| Formula | Case | Method | Remark | Result |
|---|---|---|---|---|
| otherwise H-covered Si(001) with a (2×1) reconstruction | reaction PH3(g) → PH2* + H* (dissociative adsorption) at the two atoms of one dimer (bare Ge and bare Ge), surface cell area 2.36 nm² | transition-state theory on RPBE//r2SCAN+rVV10 | r2SCAN+rVV10 missed its lab check on barriers | base-10 logarithm of the rate constant (s⁻¹) at 800 °C, with the adsorbed state as the initial state 8.9; base-10 logarithm of the rate constant (s⁻¹) at 1000 °C, with the adsorbed state as the initial state 9.5 |
| α-cristobalite SiO2(101) surface with 4.9 single silanols/nm² | etch step (*O)3Si(CH3) + HF(g) + H2O(g) → (*O)2SiF(CH3) + *OH + H2O(g) (HF breaking the Si-O back bond, with H2O as the proton's relay), 1.63 nm² supercell | transition-state theory on r2SCAN+rVV10 | this method missed its lab check on barriers; the products lie above the transition state | log10 of the forward rate constant (s⁻¹) at 25 °C, starting from the adsorbed reactant -15.5; log10 of the forward rate constant (s⁻¹) at 250 °C, starting from the adsorbed reactant -3.5; log10 of the forward rate constant (s⁻¹) at 600 °C, starting from the adsorbed reactant 2.9 |
| Si(100) (2×1) surface with two H per dimer, one on each dimer atom | reaction Si-H* + Sn(NMe2)4 → Si-Sn(NMe2)3* + HNMe2 (ligand exchange on a hydrogen-ended surface), surface cell area 1.18 nm² | transition-state theory on r2SCAN+rVV10 | not checked against measurements | base-10 logarithm of the rate constant (s⁻¹) at 100 °C, with the adsorbed state as the initial state 6.3; base-10 logarithm of the rate constant (s⁻¹) at 200 °C, with the adsorbed state as the initial state 7.7; base-10 logarithm of the rate constant (s⁻¹) at 300 °C, with the adsorbed state as the initial state 8.6; base-10 logarithm of the rate constant (s⁻¹) at 400 °C, with the adsorbed state as the initial state 9.3 |